When tetragonal NaLiSc2Se4 [P4/mmm] is calculated with DFT (PBE), the lattice parameter a is 5.616 Å, the c-axis length is 5.388 Å, the ρ is 4.257 g cm⁻³ and the average nearest-neighbour interatomic distance is 2.694 Å.